Calculated properties

formula; space group; method; incompressibility [GPa]
orthorhombic Ag3Co5; #44; PBEsol; 174
MnFeCo2; P4/mmm; PET-OMat-S (machine-learned potential); 159
BaCa2Sn; Cmcm; PET-OMat-S (machine-learned potential); 21
BaSrCaPbSe4; P2/m; MACE-MPA-0 (machine-learned potential); 42